DFT results

Q: What does r2SCAN+SOC give for the (001) surface of Ti6Ru5Ir (Immm) (12.9 Å film)?
A: The workfunction is 4.55 eV.

Q: What does r2SCAN give for the (010) surface plane of Co2Pt4CuAl (Cm, No. 8) (6.8 Å film)?
A: The workfunction is 4.75 eV.

Q: What does r2SCAN give for the (010) surface plane of PdZn5 (Amm2, No. 38) (8.4 Å film)?
A: The workfunction is 4.42 eV.

Q: What does r2SCAN give for the (110) surface plane of CrMn2Ni (Fm-3m, No. 225) (6.0 Å film)?
A: The workfunction is 4.15 eV.

Task: estimate the PBEsol result for the (010) surface plane of Sc6Se2S3 (C2/m, No. 12) (11.0 Å film).
Answer: workfunction 3.35 eV

Task: estimate the HSE12s result for the (110) surface plane of Hf2ZrCo3 (P4/mmm, No. 123) (4.4 Å film) (remark: doubtful).
Answer: workfunction 4.07 eV

Q: What does r2SCAN+SOC give for the (11-20) surface of Ti4Ru (R-3m) (6.6 Å film)?
A: The workfunction is 4.34 eV.

Task: estimate the r2SCAN result for the (001) surface of CeRu4Sn6 (I-42m) (9.7 Å film).
Answer: workfunction 4.68 eV

Task: estimate the r2SCAN result for the (0001) surface plane of Mg2PtAl (P63/mmc, No. 194) (12.9 Å film) (remark: doubtful).
Answer: workfunction 3.05 eV

Q: What does r2SCAN+rVV10 give for the (100) surface of Hf2NiZnN (P4/nmm) (13.6 Å film)?
A: The workfunction is 3.87 eV.

Q: What does HSE06 give for a slab cut parallel to the (110) plane of Au2Al (about 8 Å thick, with Mg for the outermost Al) (remark: doubtful)?
A: The workfunction is 4.18 eV.

Q: What does vdW-DF-cx give for the (110) surface plane of ScHfIrCu (F-43m, No. 216) (11.4 Å film)?
A: The workfunction is 3.39 eV.

Task: estimate the r2SCAN result for the (0001) surface plane of MgCu2Zn4 (R-3m, No. 166) (18.5 Å film).
Answer: workfunction 3.90 eV

Task: estimate the BEEF-vdW result for a slab cut parallel to the (10-10) plane of CrGe (about 12 Å thick, with Pb for the outermost Ge) (remark: doubtful).
Answer: workfunction 4.29 eV

Q: What does r2SCAN+rVV10 give for the (10-10) surface plane of MnAl5 (P-62m, No. 189) (12.1 Å film)?
A: The workfunction is 3.82 eV.

Task: estimate the r2SCAN result for the (100) surface plane of MgLaIrGe2 (I-4m2, No. 119) (10.4 Å film).
Answer: workfunction 3.71 eV

Task: estimate the HSE12s result for the (100) surface plane of Hf5In2 (C2/m, No. 12) (12.6 Å film).
Answer: workfunction 3.67 eV

Q: What does PBEsol give for the (110) surface plane of MnFe3PtNi3 (P4mm, No. 99) (5.5 Å film)?
A: The workfunction is 4.80 eV.

Task: estimate the r2SCAN result for the (110) surface plane of ordered Zr2.5Ti0.5Zn2 (P4/mmm, No. 123) (9.2 Å film).
Answer: workfunction 4.04 eV

Task: estimate the PBEsol result for the (11-20) surface plane of CrIr2Pd (R-3m, No. 166) (8.0 Å film).
Answer: workfunction 4.79 eV

Task: estimate the r2SCAN+SOC result for the (11-20) surface of LaYBiTe (R3m) (4.5 Å film).
Answer: workfunction 3.04 eV

Task: estimate the r2SCAN result for the (10-10) surface plane of Ti6Bi2P (P-62m, No. 189) (6.3 Å film).
Answer: workfunction 3.92 eV

Task: estimate the HSE06 result for the (100) surface plane of FeCo5Zn2 (I4/mmm, No. 139) (5.9 Å film) (remark: doubtful: the cells may be in different spin or electronic states, so their differences needn't come from the stated change).
Answer: workfunction 4.68 eV

Q: What does HSE06 give for a slab cut parallel to the (10-10) plane of Ti3In3Al2 (about 13 Å thick (on the ordered crystal's own axes))?
A: The workfunction is 3.95 eV.

Q: What does rev-vdW-DF2 give for the (100) surface plane of SrMgAg (P4/nmm, No. 129) (11.3 Å film)?
A: The workfunction is 3.26 eV.

Q: What does PBEsol give for the (10-10) surface plane of TaCrGe (P-62m, No. 189) (5.8 Å film)?
A: The workfunction is 4.50 eV.

Q: What does HISS give for the (101) surface plane of Nb2Rh (I4/mcm, No. 140) (10.0 Å film)?
A: The workfunction is 4.22 eV.

Task: estimate the LDA result for the (11-20) surface plane of Sc2In2S (R-3m, No. 166) (3.5 Å film).
Answer: workfunction 3.96 eV

Q: What does HISS give for a (001) film of Ta3Mo (about 11 Å thick ({332} on the underlying cubic axes), with Nb for the outermost Ta)?
A: The workfunction is 3.88 eV.

Q: What does PBEsol give for the (110) surface of Rh2NiGe (Fm-3m) (4.2 Å film)?
A: The workfunction is 4.93 eV.

Task: estimate the HISS result for the (001) surface plane of Sc2GaSn3 (I41/amd, No. 141) (22.6 Å film).
Answer: workfunction 4.08 eV

Task: estimate the LDA result for the (010) surface plane of MgNiSi (Pnma, No. 62) (9.9 Å film).
Answer: workfunction 4.56 eV